Simulation summary

| Formula | Case | Method | Remark | E_vert(+2 → +1) − EV in 4H-SiC [eV] | Relaxation energy after the vertical transition from charge +2 to +1 [eV] | E_vert(+1 → +2) − EV in 4H-SiC [eV] | Relaxation energy after the vertical transition from charge +1 to +2 [eV] | Mass-weighted distortion ΔQ (+2/+1) [amu^½ Å] |
|---|---|---|---|---|---|---|---|---|
| interstitial C near the interface of SiO2 on 4H-SiC(11-20) | 0.9 Å into the 4H-SiC from interface 1, bonded to 1 C + 2 Si at charge +2, bonded to 1 C + 3 Si at charge -2 | HSE06 hybrid DFT | one site in one model; one charge is only metastable; the defect moves or rebonds away from this site; this method missed its lab check | 0.46 | 0.52 | -0.21 | 0.15 | 2.0 |